Simulation summary

Within PBEsol, LaNiCu2 (space group P-1) is found to have a N(E) within ~0.2 eV of EF of 0.569 states/eV per atom, a VRH shear modulus G of 29.45 GPa, a Hill-averaged Young's modulus of 80.32 GPa, a Poisson's ratio (Hill) of 0.364, a longitudinal acoustic velocity (polycrystalline average) of 4.106 km/s and a polycrystalline transverse sound velocity of 1.901 km/s. Within r2SCAN, a (10-10) film of MgScCu2 (about 11 Å thick (on the ordered crystal's own axes), with Pd for the outermost Cu) is found to have a N(E) within ~0.2 eV of EF of 0.597 states/eV per atom. Within HSE06, the (100) facet of Co-Pt-Ni-Al compound Co2PtNi3Al6 (space group P2/m, No. 10) (6.1 Å slab) (remark: doubtful) is found to have a N(E) within ~0.2 eV of EF of 0.291 states/eV per atom and a spin polarization around the Fermi energy of 4.87 %. Within TM, Hf3RhS6 (hafnium rhodium sulfide) (space group R-3, No. 148) is found to have a N(E) within ~0.2 eV of EF of 0.494 states/eV per atom. The (110) facet of Hf-Zr-Ag compound HfZr4Ag (space group P4/mmm, No. 123) (4.4 Å slab) was studied in r²SCAN+rVV10, where its N(E) within ~0.2 eV of EF equals 1.063 states/eV per atom. The (11-20) surface of PtNi2Si4 (space group R-3m) (9.2 Å film) was studied in r2SCAN (remark: doubtful), where its N(E) within ~0.2 eV of EF equals 0.262 states/eV per atom. Within r2SCAN, a (100) film of SrPd2Sb2 (strontium palladium antimonide) (≈14 Å thick, Pd → Cu substitution at the outermost Pd sites) is found to have a N(E) within ~0.2 eV of EF of 0.402 states/eV per atom. Within r2SCAN, the (11-20) facet of Ag-Cu compound AgCu2 (space group P-3m1, No. 164) (6.7 Å slab) (remark: doubtful: the k-mesh, or the interpolation on it, may be too coarse) is found to have a N(E) within ~0.2 eV of EF of 0.248 states/eV per atom. A (110) film of Sr-Zn-Sn compound Sr3Zn2Sn4 (thickness: approx. 9 Å, indexing: ordered cell, substitution: Si for outermost Sn) was studied in HSE06, where its N(E) within ~0.2 eV of EF equals 0.304 states/eV per atom. The (001) facet of Co-Pt compound CoPt2 (space group Cmcm, No. 63) (5.7 Å slab) was studied in optPBE-vdW, where its N(E) within ~0.2 eV of EF equals 1.430 states/eV per atom, its spin polarization around the Fermi energy equals -41.72 % and its highest spin moment of any atom equals 1.955 Bohr magnetons. Within TASK, the (010) surface of Y2PtSi (space group Amm2) (7.9 Å film) is found to have a N(E) within ~0.2 eV of EF of 0.582 states/eV per atom. Within HSE06, the (110) facet of Ta-Pt compound Ta5Pt (space group C2/m, No. 12) (12.7 Å slab) is found to have a N(E) within ~0.2 eV of EF of 0.539 states/eV per atom.